When Li2MgZrO4 in I-4m2 is calculated with r2SCAN + SOC, the valence spin splitting is 3 meV and the conduction spin splitting is 0.00 meV.